First-principles data

At the r²SCAN-D4//PBE0-D3(BJ) level, the gas-phase reaction As(NEt2)3 → As(NEt2)2 + NEt2 (remark: not checked against measurements) shows a bond dissociation energy at 298 K (as an enthalpy) of 200.7 kJ/mol. At the r²SCAN ΔSCF on HSE06 geometries level, an O atom (bonded to 4 Al at 1.82 to 2.12 Å; 3.9 Å into the amorphous Al2O3 from the interface) in a stack of ZrO2 on Al2O3 (both amorphous) (remark: atoms' shifts narrowly missed their lab check; one small model of the interface; includes this model's interface dipole) shows a ΔEB(O 1s) referenced to the average line position inside the a-ZrO2 layer of 1.51 eV. At the r²SCAN ΔSCF on HSE06+D3(BJ) geometries level, a Se atom (bonded to 3 W at 2.51 to 2.53 Å and 1 Hf at 3.33 Å; 1.6 Å into the monolayer WSe2 from the interface) in a stack of non-crystalline HfO2 on top of a single WSe2 monolayer (remark: atoms' shifts narrowly missed their lab check; one small model of the interface) shows a core-level Se 3d binding-energy shift (relative to the mean line inside the monolayer WSe2) of 0.22 eV. According to r²SCAN+rVV10, HNMe2 adsorbed on hydroxylated β-Ga2O3(010), with 5.8 terminal OH and 5.8 bridging OH per nm² (coverage 0.73 per nm², intact) has a distortion energy of the surface on adsorption of 0.53 eV, an adsorbate deformation energy of 0.05 eV, an interaction energy between the deformed adsorbate and the deformed surface of -1.90 eV and a nonlocal dispersion contribution to the adsorption energy of -0.36 eV. According to a mean-field microkinetic model on rev-vdW-DF2 (worse than guessing on published processes), thermal ALD of Ru on Ru(0001) from Ru(dmpd)2, then N2H4 (doses: 10 Pa for 2 s then 100 Pa for 10 s, with 5 s purges, dmpd: 2,4-dimethylpentadienyl) (remark: this model missed its lab check; the model has no sink for the precursor's carbon, so any that stays limits growth; the precursor may go on decomposing, so the real window may end far lower; the film may be impure) has a minimum temperature of the ALD window, scanned from 50 to 400 °C of 300 °C. According to RPBE ΔSCF on r²SCAN+rVV10 geometries, a C atom (bonded to H and 2 C, and to Ir of the surface; one of 5 alike) of intact adsorbed aniline on bare Ir(111) surface (adsorbed at an areal density of 0.98/nm²) (remark: not checked against measurements) has a ΔEB(C 1s) with Φ of the adsorbate-free surface added, referenced to the C site in gaseous PhNH2 bonded to H and 2 C at heavy-atom distances of 1.39 and 1.39 Å of -0.20 eV. According to ωB97M-V/SMD//B3LYP-D4 with 12 explicit outer waters, aqueous [SnF(H2O)5]³⁺ (octahedral, singlet) has a net intrinsic atomic orbital charge of the outer-sphere water molecules of 1.19 e. At the DD-PBE0 on HSE06 geometries level, the P_Si-As_Si complex in alpha-quartz SiO2 (charge -1, spin 1/2, about C1 symmetry, nucleus: O with 1 Si at 1.59 Å and 1 As at 1.82 Å, 1.82 Å from the atom with the most spin) (remark: this charge is never the stable one) shows an isotropic ¹⁷O hyperfine constant A_iso of -10.3 MHz, an electron–nuclear dipolar coupling constant T for ¹⁷O (A∥ = A_iso + 2T) of -6.60 MHz, a ¹⁷O nuclear quadrupole coupling e²Qq/h of -6.93 MHz and a spin-up minus spin-down electron count in the atom's Voronoi cell of 0.047 electrons. At the r²SCAN+rVV10//rev-vdW-DF2 level, the reaction BCl3* → BCl2* + Cl* on Mo(110) (remark: not checked against measurements) shows a reaction energy with each species adsorbed separately of -1.07 eV. At the binary-encounter-Bethe (BEB) theory on Hartree-Fock orbitals with an ωB97M-V threshold level, gaseous BBr3(CO) (name: tribromo(carbonyl)boron) (remark: not checked against measurements) shows a 100 eV total electron ionisation (EI) cross-section of 14.8 Å², a 200 eV total electron ionisation (EI) cross-section of 11.4 Å², a 500 eV total electron ionisation (EI) cross-section of 6.53 Å² and a 1000 eV total electron ionisation (EI) cross-section of 3.92 Å². At the RPBE//rev-vdW-DF2 level, the conversion of adsorbed MoF5 and adsorbed SiH3 into adsorbed MoF4 and adsorbed SiH3F on Si-terminated tetragonal MoSi2(112) (remark: this method puts whole depositions too far uphill) shows a reaction energy with each species adsorbed separately of 0.08 eV. According to RPBE//r²SCAN+rVV10, the etch step *CoCl2 + *Cl → CoCl3(g) (the Co is an adatom, and takes Cl from the terrace) on Co(0001) whose terrace holds 1.2 Cl atoms per nm² (0.84 nm^2 surface supercell) (remark: not checked against measurements; the open-shell product is less sure) has a ΔE_rxn including desorption of the products of 2.71 eV and a ΔE_des of the gaseous product of 2.38 eV. According to PBE0-D3(BJ), gaseous BiH2Cl has a dipole moment of 3.27 D, a highest occupied molecular orbital eigenvalue, ε_HOMO of -7.85 eV, a calculated E_LUMO − E_HOMO of 5.92 eV, a ZPE of 35.1 kJ/mol, a S° at T = 298 K of 288 J/(mol K) and an ω of the strongest IR band (harmonic) of 1824 cm⁻¹. According to LAK on r²SCAN geometries, an In atom (bonded to 4 O; to 5 O without the defect; 2.29 Å from the defect) at an O vacancy (charge +2; the missing O was bonded to 2 In and 1 Zn; nearest metals In at 1.9 Å, In at 2.3 Å, Zn at 2.4 Å, Ga at 3.4 Å and Ga at 3.5 Å) in amorphous form of InGaZnO4 (remark: such values missed their lab check, which had only other elements; a learned potential made the glass; includes a lasting rearrangement of the glass) has a ¹¹⁵In quadrupolar coupling constant C_Q of 203 MHz. At the RPBE at r²SCAN's lattice level, the H_i-V_O complex in ordered Hf0.5Zr0.5O2 (Pc, No. 7) (polar orthorhombic phase, Hf and Zr in alternate (001) planes, charge -3, at a 3-fold site of O, C1 symmetry, local vibrational mode: the 3rd highest of 3) (remark: may lie within the host's longitudinal optical band) shows an ω_harm (96-site cell, 1 k-point) of 755 cm⁻¹. At the HISS level, an O vacancy with added H near the interface of amorphous Al2O3 on amorphous InGaZnO4 (0.7 Å into the amorphous InGaZnO4 from interface 2) (remark: one site in one model; a lower structure may be missing; the passivant doesn't stay bonded at the defect; an unsure charge correction; not checked against measurements) shows a binding energy Eb referenced to an isolated H atom, positive for a bound state, for the Fermi level at the valence band maximum of amorphous InGaZnO4 of 6.24 eV and a binding energy of H relative to a free H atom (positive if bound), Fermi level at midgap of amorphous InGaZnO4 of 4.46 eV. According to rev-vdW-DF2, the formation of MoNCl4* and H* from Mo(NH)Cl4* on the Mo/N-terminated β-Mo2N(001) slab (remark: this method puts whole depositions too far uphill) has a reaction energy with each species adsorbed separately of 0.32 eV. According to PBEsol on HSE06 geometries, a Cr_Si center in beta-Si3N4 (charge -2, spin 2, about Cs symmetry, nucleus: Cr with 4 N at 1.94 to 2.00 Å, part of the defect and with the most spin) has a spin-up minus spin-down electron count in the atom's Voronoi cell of 3.300 electrons. At the r²SCAN molecular dynamics level, one impact of a neutral 4 eV Xe atom on pristine Pt(111) (45° off normal, 0 K slab, initial line of flight 1.63 and 1.95 Å from two Pt atoms of the top layer, depth z positive into the slab from the outermost host atom) (remark: one trajectory, not a mean) shows an instantaneous slab kinetic energy (t = 159.9 fs) of 0.30 eV, an instantaneous slab kinetic energy (t = 171.9 fs) of 0.49 eV, an instantaneous slab kinetic energy (t = 243.9 fs) of 0.48 eV, an instantaneous slab kinetic energy (t = 315.9 fs) of 0.45 eV, an instantaneous slab kinetic energy (t = 387.9 fs) of 0.90 eV and an instantaneous slab kinetic energy (t = 459.9 fs) of 0.52 eV. According to PBEsol + Landauer transport, C11b-WSi2 (433) twin (remark: the same calculation in r2SCAN missed its lab check on pure metals' clean boundaries; sensitive to the cell, as the crystal has few channels) has a specific resistance (resistance × area) of 14.8 fΩ m², a mean electron reflection probability of 68.4 % and a Landauer conductance per unit cross-sectional area of 0.04628 ×10¹⁵ S/m². At the optB86b-vdW on r²SCAN geometries level, a Mo_Cu center in Cu (Fm-3m, No. 225) (remark: not checked against measurements) shows a dissolution energy of Mo, referenced to bulk Mo of 1.80 eV. At the rev-vdW-DF2//r²SCAN+rVV10 level, Si(100) 2×1 with both atoms of every dimer bearing one H, and Cl in place of 6.8 H per nm² (1.18 nm^2 surface supercell) (remark: r2SCAN+rVV10 missed its lab check on level shifts) shows a ΔE_vac vs. the unmodified surface (referenced to the potential deep in the slab) of 1.02 eV. According to ωB97M-V/C-PCM//B3LYP-D4, H3PO4-facilitated splitting of the SiF3-OB(OH)2 cluster (borosilicate glass model) at its Si-O linkage by a water molecule in aqueous medium (plus 3 explicit H2O, etchant conc. 1 M, proceeding associatively) (remark: this method missed its lab check; the change with temperature is unreliable) has a log10 of the per-bond transition state theory rate in s⁻¹ at 80 °C in 1 M etchant of 2.5 and a log10 of the per-bond transition state theory rate in s⁻¹ at 160 °C in 1 M etchant of 2.4. At the HSE06 level, a Zn_Ba center in tetragonal BaTiO3 (P4mm, No. 99) (remark: the perfect host is probably unstable at 0 K) shows a d_min(Zn–O), q = +4 of 1.95 angstrom, a distance of the Zn atom from the lattice site, charge +4 of 1.10 angstrom, a d_min(Zn–O), q = +3 of 2.00 angstrom, a distance of the Zn atom from the lattice site, charge +3 of 1.10 angstrom, a d_min(Zn–O), q = +2 of 2.01 angstrom and a distance of the Zn atom from the lattice site, charge +2 of 0.91 angstrom. According to r2SCAN, H trapped at a vacancy of Si in TiSi2 (Cmcm) (the lowest of the inequivalent Si sites, H next to 3 Ti and 3 Si) has a closest H-Ti contact of 2.03 angstrom, a closest H-Si contact of 2.31 angstrom and a distance from H to the nearest ideal Si lattice site (vacant) of 1.17 angstrom. At the r²SCAN+rVV10 level, the 180° ferroelectric domain wall parallel to (010) in the polar orthorhombic (Pca2_1) phase of ZrO2 (with the tetragonal pattern reversed and the polar layers shifted by half a cell, strained across the polar axis by 0% along a and -3% along b) shows a mean bond length dav of Zr away from the domain wall of 2.149 angstrom, an average zirconium bond length at the domain wall of 2.150 angstrom and a mean bond length lav of Zr at the top of the barrier to domain-wall motion of 2.144 angstrom. At the transition-state theory on rev-vdW-DF2//r²SCAN+rVV10 level, (cyclopentadienyl)tris(dimethylamido)hafnium adsorbed on a full inhibitor layer of aniline (bound by aniline → C6H6N* + ½ H2; 2.0 per nm²) on pristine W(110) (simulation cell cross-section 1.48 nm²) (remark: not checked against measurements; its electronic state is in doubt; with estimated vibrations) shows a kB T² d ln k_des/dT for molecular desorption at 250 °C of 0.84 eV, a log10[k_des,mol (s⁻¹)] at 150 °C of 9.1, a log10[k_des,mol (s⁻¹)] at 250 °C of 11.0 and a log10[k_des,mol (s⁻¹)] at 350 °C of 12.3. At the ωB97M-V//ωB97X-D3(BJ) level, gaseous InH(OtBu) (name: (tert-butoxo)hydridoindium) shows an In 5p contribution to the orbital from which the electron is removed in vertical ionisation of 30 %, an In 5s contribution to the orbital from which the electron is removed in vertical ionisation of 30 %, a H 1s contribution to the orbital from which the electron is removed in vertical ionisation of 15 %, an O 2p contribution to the orbital from which the electron is removed in vertical ionisation of 14 %, a residual weight of the vertically ionized orbital after projecting out the occupied free-atom shells of 7 % and an RMS radius of the orbital vacated by vertical ionization of 2.0 angstrom. According to PBE0-D3(BJ), the gas-phase reaction ZnH(iBu) → ZnH2 + Me2C=CH2 (remark: not checked against measurements) has a ΔH(298 K) of reaction of 97.5 kJ/mol and a ΔrS(298 K, 1 bar) of 139 J/(mol K). According to HSE06 on r²SCAN geometries, a Zn atom (bonded to 4 O; to 5 O without the defect; 2.17 Å from the defect) at an O vacancy (charge +2; the missing O was bonded to 2 Ga and 1 Zn; nearest metals Ga at 1.9 Å, Ga at 2.0 Å, Zn at 2.2 Å, Zn at 3.1 Å and Ga at 3.2 Å) in a-Ga-Zn-O (cation ratio Ga:Zn = 1:1) (remark: such values missed their lab check; a learned potential made the glass) has a ⁶⁷Zn NMR quadrupolar coupling parameter C_Q of 24.7 MHz. At the PBE0-D3(BJ) on r²SCAN+rVV10 geometries level, the reaction Si-H + HF → Si-F + H2 of one molecule with one Si-H bond in a-SiC:H with 42 at.% H (modeled as Si40C44H60) (at one Si–H bond of length 1.5 Å chosen for an energetically low product, with nearest neighbours 1 H and 3 C for the attacked atom and 1 Si for the leaving atom) (remark: not checked against measurements; the glass is a bond-switching model) shows a pre-reaction complex (PRC) formation energy from the free gas molecule and the empty glass host of -0.36 eV. According to r²SCAN-D4//ωB97X-D3(BJ), the gas-phase ion-pair formation e⁻ + AlF3(NHMe2) → AlF2(NHMe2)⁺ + F⁻ + e⁻ (remark: not checked against measurements) has a 0 K thermochemical threshold energy of 9.87 eV.